Calculated properties

| Formula | Symmetry | System | Functional | Remark | Result |
|---|---|---|---|---|---|
| m-HfO₂ | - | defect pair of an O vacancy and the H interstitial, 3-coordinate O site, mean O–Hf bond length 2.08 Å, spin-only moments 0 μB (charge +3) and 1 μB (charge +2) | HISS | one charge is never the lowest (negative U); the pair isn't bound at some charges; such values missed their lab check | vertical optical emission energy, conduction band to defect, charge +3 before capture 1.09 eV; E_abs for electron photoemission to the conduction band from q = +2 (vertical) 3.79 eV |
| ordered Hf₀.₅Zr₀.₅O₂ | Pc | defect pair of W on the Hf site and the H interstitial, spin magnetic moments of 1 and 2 μB in charge states +2 and +1, respectively, metastable in charge state +1 | r2SCAN meta-GGA | the pair isn't bound at some charges; such energies were too low in their lab check | vertical optical emission energy, conduction band to defect, charge +2 before capture 1.01 eV; E_abs for electron photoemission to the conduction band from q = +1 (vertical) 2.70 eV |
| m-ZrO₂ | - | C on the O site, O site, CN = 4 (Zr), d_avg = 2.21 Å, M = 1 μB (q = +1), 0 μB (q = 0), metastable at q = +1 | DD-r2SCAN | one charge is never the lowest (negative U); such values missed their lab check | vertical optical emission energy, conduction band to defect, charge +1 before capture 1.52 eV; E_abs for electron photoemission to the conduction band from q = 0 (vertical) 3.92 eV |
| bixbyite Y₂O₃ | - | Zr on the Y site, Y site, CN = 6 (O), d_avg = 2.28 Å, M = 0 μB (q = +1), 1 μB (q = 0), metastable at q = +1 | HISS | the host also self-traps holes; such values missed their lab check | vertical emission energy for radiative hole capture at charge state 0 4.50 eV |
| c-Si | - | defect pair of a substitutional Sb impurity and a substitutional Zn impurity, net spin moment: 1 μB for charge 0, 0 μB for charge -1 | DD-r2SCAN | such values missed their lab check | vertical optical emission energy, conduction band to defect, charge 0 before capture 0.73 eV; E_abs for electron photoemission to the conduction band from q = -1 (vertical) 0.92 eV; vertical emission energy for radiative hole capture at charge state -1 0.23 eV; vertical photoionisation energy for hole release from charge state 0 0.42 eV |
| α-quartz SiO₂ | - | defect pair of P on the Si site and a Si vacancy, spin magnetic moments of 1 and 0 μB in charge states 0 and -1, respectively, metastable in charge state 0 | DD-r2SCAN | such values missed their lab check | vertical optical emission energy, conduction band to defect, charge 0 before capture 4.90 eV; E_abs for electron photoemission to the conduction band from q = -1 (vertical) 8.57 eV; vertical emission energy for radiative hole capture at charge state -1 2.01 eV; vertical photoionisation energy for hole release from charge state 0 5.68 eV |
| β-Ga2O3 | C2/m | As on Ga's site, on the Ga site with 6 O neighbours at a mean 2.00 Å, net spin 1 μB at charge +1 and 0 μB at charge 0, in a metastable form at charge +1 | DD-r2SCAN | one charge is never the lowest (negative U); the host also self-traps holes; such values missed their lab check | vertical emission energy for radiative hole capture at charge state 0 1.95 eV; vertical photoionisation energy for hole release from charge state +1 4.75 eV |
| α-Al2O3 | R-3c | C on O's site, net spin 0 μB at charge +6 and 1 μB at charge +5, in a metastable form at charge +5 | DD-r2SCAN | it has rearranged away from the named sites; one charge is never the lowest (negative U); the same atoms are lower as another defect; an unsure charge correction; such values missed their lab check | vertical optical emission energy, conduction band to defect, charge +6 before capture 4.40 eV; E_abs for electron photoemission to the conduction band from q = +5 (vertical) 8.32 eV; vertical emission energy for radiative hole capture at charge state +5 1.83 eV; vertical photoionisation energy for hole release from charge state +6 5.75 eV |